SevenNet-l3i5 (machine-learned potential) run on trigonal Ti3TaSn2 (space group #164), (10-10) surface, 4.0 Å film finished: surface energy = 1.3 J/m^2
r²SCAN run on RbPO3 (space group P21/c), Cs substituting for Rb, 1 in 8 finished: substitutional energy = 0.0 eV
PBEsol+DMFT run on tetragonal Ta4CoSi (space group #97), (100) surface, 9.2 Å film finished: largest lasting magnetic moment of any d shell in the paramagnetic regime = 0.152 Bohr magnetons, largest equal-time local magnetic moment of any d shell = 1.462 Bohr magnetons, quasiparticle mass enhancement = 1.071
PBEsol run on monoclinic LuSeO3F (space group #11), (010) surface, 13.8 Å film (remark: doubtful: the cells may differ in a second way, such as a distortion that only some of them made, so their differences needn't come from the stated change) finished: E_vac − E_CBM = 3.1 eV
HSE06 run on tetragonal In3Ga2AlSb6 (space group #115) finished: theoretical widest band gap in the vicinity of the Fermi level = 0.593 eV, theoretical gap between the highest occupied and lowest unoccupied levels = 0.593 eV
r²SCAN+rVV10 run on triclinic Sn4Ge4Se7S (space group #1) finished: ρ = 5.564 g cm⁻³, mean distance to the closest neighbouring atom = 2.580 Å, lattice parameter along the a axis = 4.560 Å, b = 7.877 Å, unit-cell parameter c = 11.22 Å, mean separation ⟨d⟩ between sulfur and its 3 closest neighbors = 2.514 Å
PBEsol run on hexagonal Ta3PbS6 (space group #193), neutral missing Ta atom (v(Ta)) (site 2 of 2), 40-atom cell, from the pure elements finished: defect formation energy = 5.1 eV
SG4 run on tetragonal MgTi2Rh3 (space group #123), neutral missing Rh atom (v(Rh)) (next to 4 Mg, 6 Rh and 4 Ti), 24-atom cell finished: DOS near EF (about ±0.4 eV) = 0.792 states/eV per atom
rVV10 run on monoclinic CaTlBr3 (space group #11), two-dimensional structure, 2 layers finished: ionization potential (IP) = 6.4 eV
MS-B86bl run on monoclinic LaAs2 (space group #14), (001) surface, 20.3 Å film finished: theoretical Eg^dir = 0.545 eV
r²SCAN run on monoclinic Ag2NiCr2Se6 (space group #12), neutral Ag on the Cr site (Ag(Cr)), 33-atom cell, from the pure elements finished: defect formation energy = 2.4 eV
r²SCAN run on α-V2O5 (space group Pmmn), H substituting for O (1-fold site), 1 in 20 (remark: doubtful: the cell isn't fully relaxed) finished: substitutional energy = 3.2 eV
LDA run on monoclinic Fe8Pt7Sb (space group #12), far pair finished: DOS near EF (about ±0.4 eV) = 0.821 states/eV per atom, spin polarization around the Fermi energy = -50.48 %, net spin magnetization integrated over the cell = 50.25 Bohr magnetons, maximum atom-resolved spin moment = 2.918 Bohr magnetons
rev-vdW-DF2 run on rhombohedral Pd5Sn (space group #155) finished: DOS near EF (about ±0.4 eV) = 0.778 states/eV per atom
r²SCAN run on hexagonal Mn3Sn (space group #194), (10-10) surface, 4.6 Å film (remark: doubtful) finished: surface energy = 1.0 J/m^2
r²SCAN+D3(BJ) run on monoclinic La2PbI2 (space group #12) finished: volume per atom = 41 Å3/atom